DFT results

We ran rev-vdW-DF2 on atomic H adsorbed on Si-terminated CoSi2(111) precovered with 2.7 (Cp) per nm² (1.49 nm² cell) (remark: the search may have missed a lower arrangement of the layer) and found that its net Bader charge of the adsorbate is -0.38 e, its adsorbate-induced work function change is -0.02 eV and its largest harmonic frequency of the adsorbed species is 1576 cm^-1.
We ran r2SCAN+rVV10 on O2 on MgO(111) after fluorination, bearing 13.1 bridging F per square nanometre (molecularly adsorbed at 1.09 per nm²) and found that its net Bader charge of the adsorbate is 0.00 e, its change in vacuum level on adsorption is -0.01 eV and its absolute Hirshfeld spin moment of the adsorbate is 1.99 μB.
When Ti(N(CH3)2)3Cp adsorbed on Si-terminated C54-TiSi2(111) precovered with 2.8 (Cp) per nm² (1.82 nm² of surface per periodic cell) is calculated with rev-vdW-DF2, the net Bader charge of the adsorbate is 0.00 e, the adsorbate-induced work function change is -0.16 eV and the largest harmonic frequency of the adsorbed species is 3153 cm^-1.
When CH3CH adsorbed on the Rh (100) facet is calculated with rev-vdW-DF2, the net Bader charge of the adsorbate is -0.24 e, the adsorption-induced work function change at a coverage of one adsorbate per 1.16 nm² is -0.37 eV and the largest harmonic frequency of the adsorbed species is 3007 cm^-1.
When the AsH3 + clean bixbyite In2O3(111) system (molecularly adsorbed at 0.56 per nm²) is calculated with r2SCAN+rVV10 (remark: at best metastable, as a reacted form is lower in r2SCAN+rVV10), the net Bader charge of the adsorbate is 0.08 e and the change in vacuum level on adsorption is -0.29 eV.
When Pt(CH3)3Cp adsorbed on Si-terminated PtSi(011) (axes b < a < c) precovered with 3.8 CH3 per nm² (1.58 nm² of surface per periodic cell) is calculated with rev-vdW-DF2, the net Bader charge of the adsorbate is -0.65 e, the adsorbate-induced work function change is -0.23 eV and the largest harmonic frequency of the adsorbed species is 3142 cm^-1.
We ran rev-vdW-DF2 on SiH3CH3 adsorbed on Si-terminated MnP-type RhSi(011) (axes b < a < c) precovered with 8.8 CH3 per nm² (1.58 nm² of surface per periodic cell) (remark: the layer rearranges into a lower form than its reference; the search may have missed a lower arrangement of the layer) and found that its net Bader charge of the adsorbate is 0.00 e, its adsorbate-induced work function change is 0.04 eV and its largest harmonic frequency of the adsorbed species is 3028 cm^-1.
We ran rev-vdW-DF2 on Ta(CH3)3Cl2 adsorbed on Si-terminated TaSi2(10-12) precovered with 6.5 CH3 per nm² (1.53 nm² cell) (remark: the surface itself rearranges) and found that its net Bader charge of the adsorbate is -0.07 e, its adsorbate-induced work function change is 0.04 eV and its largest harmonic frequency of the adsorbed species is 3028 cm^-1.
We ran rev-vdW-DF2 on atomic H on Al–Rh-terminated RhAl(110) in the presence of 11.9 preadsorbed H per nm² (1.01 nm² of surface per periodic cell) and found that its net Bader charge of the adsorbate is -0.28 e, its adsorbate-induced work function change is -0.10 eV and its largest harmonic frequency of the adsorbed species is 1774 cm^-1.
We ran rev-vdW-DF2 on (CH3)3CNH2* on O-precovered Ru(0001), 9.8 O nm⁻² (1.02 nm² of surface per periodic cell) and found that its net Bader charge of the adsorbate is 0.26 e, its adsorbate-induced work function change is -1.16 eV and its largest harmonic frequency of the adsorbed species is 3337 cm^-1.
We ran r2SCAN+rVV10 on BF3 on GaN(0001), top Ga atoms three-quarters NH2-terminated and one-quarter NH3-terminated (molecularly adsorbed at 0.95 per nm²) (remark: the slab has an unscreened polarization field) and found that its net Bader charge of the adsorbate is -0.11 e and its change in vacuum level on adsorption is 1.12 eV.
When Ir(CH2CCH2)(CO)3 on CH3C-precovered Ir(111) (6.2 CH3C/nm²) (1.61 nm² of surface per periodic cell) is calculated with rev-vdW-DF2 (remark: an adsorbed state may be short-lived), the net Bader charge of the adsorbate is -0.74 e, the adsorbate-induced work function change is 0.44 eV and the largest harmonic frequency of the adsorbed species is 2998 cm^-1.
We ran rev-vdW-DF2 on SiCl4 adsorbed on Ru/Si-terminated CsCl-type RuSi(110) precovered with 6.2 CO per nm² (0.97 nm² of surface per periodic cell) and found that its net Bader charge of the adsorbate is 0.00 e, its adsorbate-induced work function change is -0.21 eV and its largest harmonic frequency of the adsorbed species is 601 cm^-1.
When AlMe2(OiPr) adsorbed on bare monoclinic HfO2(001) (molecularly adsorbed at 0.95 per nm²) is calculated with r2SCAN+rVV10 (remark: the surface is metastable, as it has a lower form; at best metastable, as a reacted form is lower in r2SCAN+rVV10; a bond of the surface opens), the net Bader charge of the adsorbate is 0.14 e and the change in vacuum level on adsorption is -0.37 eV.
When (CH3)2NNH2* on I-precovered Mo(110), 5.3 I nm⁻² (1.12 nm² of surface per periodic cell) is calculated with rev-vdW-DF2, the net Bader charge of the adsorbate is 0.00 e, the adsorbate-induced work function change is -0.52 eV and the largest harmonic frequency of the adsorbed species is 3271 cm^-1.
We ran rev-vdW-DF2 on H(ads) on WSi2(112) (tetragonal, Si termination, Si precoverage 14.5 nm⁻²) (1.24 nm² of surface per periodic cell) (remark: the surface itself rearranges; the search may have missed a lower arrangement of the layer) and found that its net Bader charge of the adsorbate is -0.62 e, its adsorbate-induced work function change is -0.02 eV and its largest harmonic frequency of the adsorbed species is 2045 cm^-1.
When ZrCl4 on clean InAs(110) (molecularly adsorbed at 0.64 per nm²) is calculated with r2SCAN+rVV10, the net Bader charge of the adsorbate is -0.29 e and the change in vacuum level on adsorption is 0.46 eV.
When dicobalt hexacarbonyl tert-butylacetylene adsorbed on a free monolayer of WS2 (molecularly adsorbed at 0.72 per nm²) is calculated with r2SCAN+rVV10, the net Bader charge of the adsorbate is -0.03 e and the change in vacuum level on adsorption is 0.20 eV.
When MeOH adsorbed on fluorinated α-Al2O3(1-102), with 8.2 terminal F and 8.2 bridging F per nm² (molecularly adsorbed at 0.82 per nm²) is calculated with r2SCAN+rVV10 (remark: the surface is metastable, as it has a lower form; a bond of the surface opens), the net Bader charge of the adsorbate is 0.03 e and the change in vacuum level on adsorption is -2.09 eV.
We ran rev-vdW-DF2 on atomic H on Ni–Si-terminated NiSi(111) in the presence of 2.6 preadsorbed H per nm² (1.16 nm² of surface per periodic cell) and found that its net Bader charge of the adsorbate is -0.63 e, its adsorbate-induced work function change is 0.00 eV and its largest harmonic frequency of the adsorbed species is 2012 cm^-1.
When SiCl2 on Si(111) terminated by one H atom per surface Si atom (molecularly adsorbed at 0.87 per nm²) is calculated with r2SCAN+rVV10, the net Bader charge of the adsorbate is -0.04 e and the change in vacuum level on adsorption is 0.50 eV.
When PtO(CH2CHCH2) adsorbed on Pt(111) is calculated with rev-vdW-DF2, the net Bader charge of the adsorbate is -0.39 e, the adsorption-induced work function change at a coverage of one adsorbate per 1.29 nm² is -0.71 eV and the largest harmonic frequency of the adsorbed species is 3089 cm^-1.
When the Ru(PF3) adsorbate on the Al/Ru-terminated RuAl(110) facet is calculated with rev-vdW-DF2, the net Bader charge of the adsorbate is -0.77 e, the adsorption-induced work function change at a coverage of one adsorbate per 1.01 nm² is 0.31 eV and the largest harmonic frequency of the adsorbed species is 812 cm^-1.
When atomic I adsorbed on Al-terminated θ-CuAl2(001) precovered with 6.8 I per nm² (1.46 nm² of surface per periodic cell) is calculated with rev-vdW-DF2 (remark: the surface itself rearranges), the net Bader charge of the adsorbate is -0.66 e, the adsorbate-induced work function change is -0.04 eV and the largest harmonic frequency of the adsorbed species is 118 cm^-1.